Simulation summary

* MoSSe, sheet, -0.8% uniaxial strain in its plane, at right angles to a shortest lattice vector: PBE (remark: doubtful) hole effective mass mh* harmonically averaged over directions 0.667 m_0
* ordered SnS0.5Te0.25Se0.25 in Pm: rVV10 hole effective mass mh* harmonically averaged over directions 0.634 m_0
* trizinc tellurate in R3: PBEsol hole effective mass mh* harmonically averaged over directions 2.049 m_0
* ordered AlP0.25As0.75 in Pmm2, +2.25% biaxial strain in the (001) plane: RPBE hole effective mass mh* harmonically averaged over directions 0.241 m_0, elastic strain energy 7.707 meV/atom, mean in-plane normal stress in the tension-positive convention 2.316 GPa
* NaNbSe2 in P63/mmc: vdW-DF-cx hole effective mass mh* harmonically averaged over directions 0.797 m_0
* ScGeBi3Se7 in P3m1: r²SCAN+rVV10 hole effective mass mh* harmonically averaged over directions 0.495 m_0
* HfGeSi2O8 in Imm2, -2% biaxial strain in the (001) plane: GLLB-SC hole effective mass mh* harmonically averaged over directions 1.544 m_0
* titanium(IV) oxide in P6222, -1% biaxial strain in the (10-10) plane: GFN1-xTB (tight binding) (remark: doubtful) hole effective mass mh* harmonically averaged over directions 2.631 m_0; vs lab value: unstrained TiO2 (anatase, I41/amd): hole mass = 0.8 m_e